Simulation summary

gaseous In(allyl)Me2⁻, doublet, anion of: (allyl)dimethylindium by ωB97X-D3(BJ) -> center-to-ligand d_min(In–C) 2.223 Å, longest In–C distance from the central atom to a ligand 3.851 Å, angle between two In–C bonds 110 °, smallest C-In-allyl angle 90 degrees, largest C-In-allyl angle 94 degrees